Simulation summary

[r2SCAN] SrCuSi2 (P21/m): C46 = 2.3 GPa
[r2SCAN+U] Sr2FeGaO5 (Cmc21): C11 = 234 GPa, C12 = 74.7 GPa, C13 = 55.1 GPa, C22 = 128 GPa, C23 = 88.6 GPa, C33 = 135 GPa